Computed values

1. triclinic sodium tetratellurite in P-1: DFT-r2SCAN κ<sub>L</sub> along the highest-κ direction at room temperature (r2SCAN, BTE) 1.88 W/m-K
2. tetragonal Ba<sub>2</sub>OTe in P4/nmm: mBJ calculated mBJ band gap indirectness (E<sub>dir</sub> − E<sub>g</sub>) 0.00 eV
3. tetragonal Ti<sub>5</sub>N<sub>4</sub> in I4/m: DFT-r2SCAN mean atomic volume 10.5 Å^3/atom
4. triclinic Bi<sub>2</sub>O<sub>2</sub>(SO<sub>3</sub>) in P1, (20-1) slab: DFT-r2SCAN surface energy γ 0.40 J m-2